Calculations on the (110) facet of MnSc2Mg (P4/mmm, #123) (4.5 Å thick) with LDA+SOC yield a computed E_gap of 0.0 eV.
Calculations on the (11-20) facet of GaZnTi (P63/mmc, #194) (6.3 Å thick) with PBEsol yield a computed E_gap of 0.0 eV.
With HISS, we obtain for the (100) surface of RbSrCl3 (Pnma) (7.9 Å film) a computed E_gap of 6.5 eV.
Calculations on MgLa4Ba (P4/mmm, #123) with r2SCAN+SOC yield a computed E_gap of 0.0 eV.